PET-MAD-S 1.6+D3(BJ) (machine-learned potential) run on BeHg₃SeTe₃ [Pmm2] finished: lowest optical phonon at the zone centre (negative if imaginary) = 20.46 cm⁻¹
r2SCAN run on Ti₃C [R3̄c] finished: density of states within about 0.2 eV of the Fermi level = 0.712 states/eV per atom
HSEsol run on PtNi5 [P-6m2], +1.5% biaxial strain in the (0001) plane (remark: doubtful) finished: energy relative to the unstrained cell = 5.502 meV/atom, mean in-plane stress, positive in tension = 5.394 GPa
HSE06 run on ScBaSiF [P4/nmm] finished: volume = 25.2 Å³ per atom
r2SCAN run on PbMnAg₂Te₄ [I4̄2m], in the unit cell of Ag₂HgPbTe₄ finished: mean distance to the nearest neighbour = 2.779 Å, mean distance from the Mn site to its 4 nearest neighbours = 2.726 Å
r2SCAN run on HgBe3Se3Te [P3m1] finished: lowest optical phonon at the zone centre (negative if imaginary) = 11.80 cm⁻¹
HISS run on TaAs [I41md], +1.5% uniaxial strain along [001], other dimensions held finished: energy relative to the unstrained cell = 3.553 meV/atom, uniaxial stress, positive in tension = 4.403 GPa
TASK run on SrAg2GeS2Se2 [C2] finished: mean electron mass = 0.52 electron masses
HSE06 run on GaNaGeSe₂S₂ [C2] finished: calculated band gap = 3.45 eV
r²SCAN+SOC run on PbTi₁₀Si [C2/m] finished: volume = 17.1 Å³ per atom
WC run on RuW₃ [Fm3̄m] finished: density of states within about 0.2 eV of the Fermi level = 1.088 states/eV per atom, mean Fermi velocity = 3.957 10⁵ m/s
vdW-DF3-opt2 run on HgPb₃Te₄ [R3m] (remark: doubtful: it includes the strain energy of another functional's geometry) finished: energy of formation = -0.11 eV per atom
MS1 run on CsCl-type RuV, biaxial ε∥ = +2%, (110) plane finished: density of states within about 0.2 eV of the Fermi level = 1.566 states/eV per atom, mean Fermi velocity = 3.132 10⁵ m/s, energy relative to the unstrained cell = 9.811 meV/atom, mean in-plane stress, positive in tension = 6.667 GPa
HSE06 run on ordered Ga₀.₂Al₀.₈N [Immm], under 6 GPa pressure finished: calculated band gap = 4.74 eV
PET-OMAD-S (machine-learned potential) run on GaIn2As2Sb [I-4m2] (remark: without LO-TO splitting) finished: top optical phonon = 227 cm⁻¹
optB88-vdW run on AgLi₃Br₃I [Cm] finished: energy of formation = -1.59 eV per atom